DFT results

compound & system & theory & remark & W 4f7/2 core-level binding energy relative to E$_{F}$ (calibrated against one experimental peak) [eV] & W 4f7/2 relative binding energy (substrate line set to zero) [eV] & W 4f7/2 CLS in the initial-state approximation, relative to the substrate peak [eV] & final-state contribution to the W 4f7/2 core-level shift relative to the substrate peak [eV] \\
\hline
bare (110)-oriented tungsten surface & surface W atom (bonded to 10 W, and to N and C of the adsorbate; 0.1 Å above the adsorbate-free surface's top heavy atom) beside intact adsorbed 1,2,4-triazole, coverage 0.88 per nm² & r²SCAN ΔSCF on r²SCAN+rVV10 geometries & its lab check passed, but had no case like this & 31.47 & 0.08 & 0.20 & -0.12 \\